monoclinic SnS₂ in C2/m by derived from a calculation of effective masses (r²SCAN on HSE06+D3's structure, without spin-orbit coupling) -> r2SCAN hole effective mass along the lightest in-plane direction 0.52 m_0, r2SCAN in-plane hole effective mass anisotropy ratio (max/min) 27.9